Simulation summary

[r²SCAN] Cd3Mg2S6Zn [#115] (remark: without LO-TO splitting): highest-frequency Γ mode without LO–TO splitting = 398 cm⁻¹
[HISS] Al2LaSi2 [#164], (0001) plane strained biaxially by +2%: electronic DOS in a window of about ±0.2 eV centered on the Fermi energy = 0.306 states/eV per atom, strain energy per atom = 7.450 meV per atom, mean biaxial stress (tension positive) = 2.640 GPa
[MACE-MPA-0 (machine-learned potential)] CoMnNiPt [#47], (001) plane strained biaxially by +1.5%: strain energy per atom = 4.623 meV per atom, mean biaxial stress (tension positive) = 3.718 GPa
[r²SCAN] ordered CdS0.2Se0.4Te0.4 [#160]: theoretical minimum direct energy gap = 0.516 eV
[MS-PBEl] Al3AsSb2 [#156]: formation energy from the elements = -0.28 eV/atom
[PBEsol] γ-CuTi-type AgTi: room-temperature resistivity = 10.8 μΩ cm
[r²SCAN] In2Ga3AlP6 [P-4m2], on the lattice of In2Ga3AlAs6: mean nearest-neighbour (NN) spacing = 2.495 Å, mean bond length between the P site and its 4 nearest neighbours = 2.520 Å
[r²SCAN] Ti3Mo2 [R-3m], -1% biaxial strain in the (0001) plane: wavenumber of the lowest-lying optical phonon at the Brillouin zone centre (negative if imaginary) = 148.5 cm⁻¹
[PBEsol+DMFT] As2CuNiSr2 [#187], at the lattice parameters of Sr2NiCuP2: maximum PM-phase persistent d-shell moment = 0.111 μ_B, largest instantaneous d-electron local moment = 0.933 μ_B, mass enhancement m*/m = 1.276
[HSE06] AgSiY [#186]: electronic DOS in a window of about ±0.2 eV centered on the Fermi energy = 0.106 states/eV per atom
[LDA] PtSTe3Ti [#156]: magnetization M = 0.03 μ_B/atom
[PBEsol] Ba3Sr5Ge16 [Pm]: direction-averaged hole mass mh (harmonic mean) = 0.319 m₀